First-principles data

According to ωB97M-V//ωB97X-D3(BJ), electron-induced heterolytic cleavage of gas-phase SBr into the S cation and the Br anion (remark: not checked against measurements) has a thermochemical threshold energy at 0 K of 9.65 eV.
At the B2GP-PLYP-D3(BJ)//ωB97X-D3(BJ) level, the gas-phase ion-pair formation e⁻ + MgH(OH) → Mg(OH)⁺ + H⁻ + e⁻ (remark: not checked against measurements) shows a thermochemical threshold energy at 0 K of 9.81 eV.
According to B2GP-PLYP-D3(BJ)//ωB97X-D3(BJ), the gas-phase dissociative electron attachment e⁻ + AsH2(NEt2) → AsH(NEt2)⁻ + H (remark: not checked against measurements) has a thermochemical threshold energy at 0 K of 1.84 eV.
At the r²SCAN-D4//ωB97X-D3(BJ) level, the gas-phase dissociative electron attachment e⁻ + SnMe2F2 → SnMe2F + F⁻ (remark: not checked against measurements) shows a thermochemical threshold energy at 0 K of 1.85 eV.
According to PBE0-D3(BJ)//ωB97X-D3(BJ), the gas-phase dissociative electron attachment e⁻ + Ni(dmamp)2 → Ni(dmamp)⁻ + dmamp (dmamp: 1-dimethylamino-2-methyl-2-propoxo) (remark: not checked against measurements; the double hybrid and the other functionals disagree; a ground state's spin is unsure) has a thermochemical threshold energy at 0 K of 3.88 eV.
At the ωB97M-V//ωB97X-D3(BJ) level, the electron-induced dipolar dissociation of gaseous Zr(SH)4 into Zr(SH)3⁺ and SH⁻ (remark: not checked against measurements) shows a thermochemical threshold energy at 0 K of 8.55 eV.
At the ωB97M-V//ωB97X-D3(BJ) level, the gas-phase ion-pair formation e⁻ + TiF(NMe2) → TiF⁺ + NMe2⁻ + e⁻ (remark: not checked against measurements; unsure, as CCSD(T) disagrees) shows a thermochemical threshold energy at 0 K of 9.80 eV.
According to B2GP-PLYP-D3(BJ)//ωB97X-D3(BJ), the gas-phase dissociative ionization e⁻ + InCl3(NHMe2) → InCl3⁺ + HNMe2 + 2 e⁻ (remark: not checked against measurements) has a thermochemical threshold energy at 0 K of 12.57 eV.
At the ωB97M-V//ωB97X-D3(BJ) level, the capture of a free electron by vapor-phase WF4(OH) with dissociation to WF4⁻ + OH (remark: not checked against measurements) shows a thermochemical threshold energy at 0 K of 1.86 eV.
At the B2GP-PLYP-D3(BJ)//ωB97X-D3(BJ) level, electron-impact ion-pair formation from gas-phase H3PO4 giving H⁺ and HOPO2OH⁻ (parent molecule: phosphoric acid) (remark: not checked against measurements) shows a thermochemical threshold energy at 0 K of 14.13 eV.
At the ωB97M-V//ωB97X-D3(BJ) level, F-atom loss on electron ionization of gaseous PF5 (products: PF4⁺ + F + 2 e⁻) (remark: not checked against measurements) shows a thermochemical threshold energy at 0 K of 13.13 eV.
At the ωB97M-V//ωB97X-D3(BJ) level, the reaction SbH3(g) + e⁻ → SbH2⁺(g) + H⁻(g) + e⁻ (remark: not checked against measurements) shows a thermochemical threshold energy at 0 K of 10.65 eV.